Calculated properties

calcium solute at the Σ3[1-10](112) symmetrical tilt grain boundary in body-centered cubic molybdenum, one impurity atom per 0.73 nm² by GGA-PBEsol (remark: the same calculation in r2SCAN missed its lab check) -> lowest segregation energy, referenced to a substitutional site in bulk Mo (negative values favour segregation) -0.12 eV
Mo(110)/double-layer graphene coincidence interface containing F, most stable interstitial site, one solute atom per 1.12 nm², matched at 16:22 surface cells, rotated by 6.2°, graphene strained by -0.1% and -2.6% by r²SCAN+rVV10 (remark: not checked against measurements; an idealized interface, with no sites tried inside the graphene) -> segregation energy ΔE_seg from a bulk Mo substitutional site (negative if bound) -3.97 eV